| Compound | System | Functional | Remark | Result |
|---|---|---|---|---|
| hydroxylated monoclinic HfO2(-111), with 2.3 terminal OH and 2.3 bridging OH per nm² | surface O atom (bonded to 2 Hf, and to Hf of the adsorbate; 0.7 Å below the adsorbate-free surface's top heavy atom) beside the adsorbed product of the step O-H* + O-Hf(C5H5)(NMe2)2* → (O)2Hf(C5H5)(NMe2)* + HNMe2 (earlier: HfCp(NMe2)3 binds at O-H and loses NMe2 as HNMe2), coverage 0.76 per nm² | r²SCAN ΔSCF on r²SCAN+rVV10 geometries | its lab check passed, but had no case like this; the product may have lower forms | BE(O 1s) relative to E_vac of the surface prior to adsorption (single-line experimental calibration) 534.79 eV; binding energy offset of the oxygen 1s photoemission peak from the substrate's own peak -0.42 eV; O 1s core-level shift excluding final-state screening, relative to the same line of the substrate -0.51 eV; final-state component of the O 1s CLS (referenced to the substrate line) 0.09 eV |
| bare NiAl(110) surface | O atom (bonded to 2 Al and Ni of the surface) of reacted N2O (split into N2 (on Ni) and O (on Al and Ni)), surface coverage 1.08 nm⁻² | RPBE ΔSCF on r²SCAN+rVV10 geometries | its lab check passed, but had no case like this; other products may be lower | oxygen 1s electron binding energy below the Fermi level after calibration against a single experimental peak 529.81 eV |